Mn at the Σ3 (112)[1-10] symmetric tilt grain boundary (coherent twin) in bcc Mo, substituting for Mo, 2.74 solute atoms per nm²; r2SCAN + Landauer transport (remark: this method missed its lab check on pure metals' clean boundaries; the functionals differ widely on the added resistance; what a magnetic solute adds depends strongly on the functional; the functionals differ on the solute's moment; may not be converged); excess specific resistance relative to the clean boundary: 0.109 fΩ m²; area-specific resistance: 0.769 fΩ m²; electron reflection coefficient R (mean): 48.0 %; specific Landauer conductance (per unit area): 0.6240 ×10¹⁵ S/m²
interstitial C at the asymmetric 53° grain boundary (12 -10 -2 3)/(-4 -6 10 13) in hcp Ru, position 24 in the MLIP stability order of 123 sites (most stable = 1), coverage of 0.77 solute atoms per nm²; LAK + Landauer transport (remark: the same calculation in r2SCAN missed its lab check on pure metals' clean boundaries); excess specific resistance relative to the clean boundary: 0.020 fΩ m²; area-specific resistance: 0.815 fΩ m²; average reflection probability of electrons arriving from the (12 -10 -2 3) grain: 52.9 %; average reflection probability of electrons arriving from the (-4 -6 10 13) grain: 60.0 %; specific Landauer conductance (per unit area): 0.6922 ×10¹⁵ S/m²
S at the grain boundary of a Σ3 (112)[1-10] symmetric tilt bicrystal of fcc Cu, on Cu sites, solute coverage 6.39 atoms/nm²; PBEsol + Landauer transport (remark: the same calculation in r2SCAN missed its lab check on pure metals' clean boundaries; may not be converged); excess specific resistance relative to the clean boundary: 0.52 fΩ m²; area-specific resistance: 0.624 fΩ m²; electron reflection coefficient R (mean): 41.3 %; specific Landauer conductance (per unit area): 0.6620 ×10¹⁵ S/m²